First-principles data

Compound & Space group & System & Functional & Remark & Result \\
\hline
reaction Rh(acac)(cod)* → Rh(cyclo[CH2CH2CHCHCH2CHCHCH])(acac)* + H* on Rh(111) precovered with 2.5 CH3 per nm² & - & 1.57 nm² cell, acac: acetylacetonate, cod: 1,5-cyclooctadiene & RPBE//rev-vdW-DF2 & the search may have missed a lower arrangement of the layer & transition-state destabilisation relative to the clean surface, both energies referenced to the gas (positive = less stable) 0.03 eV \\
gas-phase reaction Al(CH2CHCH2)(N(CH3)2)2 → Al(CH2CHCH)(N(CH3)2) + HN(CH3)2 & - & - & rev-vdW-DF2//PBE0-D3(BJ) & not checked against measurements & molar enthalpy of reaction at 298 K 161.4 kJ mol⁻¹ \\
amorphous SiO$_{2}$ with 4.1×10¹⁴ OH/cm² & - & reaction O-H* + O-Si(nPr)(OMe)2* → (O)2Si(nPr)(OMe)* + MeOH (later ligand exchange; following O-H* + Si(nPr)(OMe)3 → O-Si(nPr)(OMe)2* + MeOH; the grafted Si is bonded to one O of the surface), in-plane supercell area 1.45 nm² & RPBE//r2SCAN+rVV10 & not checked against measurements; one patch of a glass that a learned potential made & reaction energy with products at infinite separation 0.11 eV; ΔE(ads. products), pre-desorption reaction energy 0.01 eV; energy of desorption of the gaseous product 0.10 eV \\
amorphous In-Ga-Zn oxide (In:Ga:Zn = 2:1:1) & - & O atom (bonded to 3 In and 1 Ga; 2.75 Å from the defect) at an O vacancy holding one H (charge +1; as H on metal; the missing O was bonded to 1 In and 2 Ga; nearest metals Ga at 1.8 Å, In at 2.0 Å, Ga at 2.7 Å, Zn at 3.2 Å and In at 3.3 Å) & r2SCAN & such values missed their lab check; a learned potential made the glass & ¹⁷O quadrupolar coupling constant C_Q -1.80 MHz; asymmetry η$_{Q}$ of the quadrupole coupling tensor 0.61 \\
cubic Mo & Im-3m & freestanding 1.1 nm (100) film, slab of 7 atomic layers, ordered Cl adlayer (10.1 atoms/nm²) on the top surface & r2SCAN & its moments are unsure; a lower magnetic state may have been missed & N(E$_{F}$) per atom of the conductor 0.771 states/(eV atom) \\
hydroxylated monoclinic ZrO$_{2}$(-111) facet bearing 4.5 bridging OH groups per square nanometer & - & reaction C5H7O2* + H2O → Hacac + OH* at a full inhibitor layer of acetylacetone (enol) (bound by Hacac + OH* → C5H7O2* + H2O; 3.0 per nm²), supercell area 1.33 nm², p$_{gas}$ = 10 Pa & transition-state theory on optB88-vdW//r2SCAN+rVV10 & r2SCAN+rVV10 missed its lab check on layers' densities and losses; an upper limit; the loss may only thin the layer & log10 of the net turnover frequency in s⁻¹ at 150 °C, neglecting competing reactions -8.6; log10 of the net turnover frequency in s⁻¹ at 250 °C, neglecting competing reactions -6.9; log10 of the net turnover frequency in s⁻¹ at 350 °C, neglecting competing reactions -5.7; log10 of the net turnover frequency in s⁻¹ at 450 °C, neglecting competing reactions -4.9 \\
H–Si(111) (one Si–H bond per top-layer atom) & - & C atom (in C5H3F6O2; bonded to H and 2 C) of reacted hexafluoroacetylacetone (enol) (turned into C5H3F6O2 (with H from the slab, on Si)), at a coverage of 0.87/nm² & r2SCAN ΔSCF on r2SCAN+rVV10 geometries & not checked against measurements; other products may be lower & chemical shift ΔE$_{b}$ of the C 1s binding energy relative to the C site bonded to H and 2 C in gas-phase hfacH -2.37 eV; initial-state part of the C 1s shift (relative to C bonded to H and 2 C in gaseous Hhfac) -0.94 eV; final-state (screening) part of the C 1s shift (relative to C bonded to H and 2 C in gaseous Hhfac) -1.43 eV \\
amorphous In-Ga-Zn oxide (In:Ga:Zn = 1:1:2) & - & Ga atom (bonded to 4 O; 2.92 Å from the defect) at interstitial H (charge +1; as a hydroxyl; nearest metals Zn at 2.5 Å, Zn at 2.6 Å, In at 2.7 Å, In at 2.8 Å and Ga at 2.9 Å) & r2SCAN & not checked against measurements; a learned potential made the glass; includes a lasting rearrangement of the glass; without the cell's charged background, about 0.2 eV higher per unit of positive charge; with the core hole its sign may differ & initial-state contribution to the Ga 1s binding energy shift from the average over Ga atoms in the defect-free film -0.28 eV; Ga 1s BE shift (initial state only, same atom, defective minus pristine) 0.08 eV \\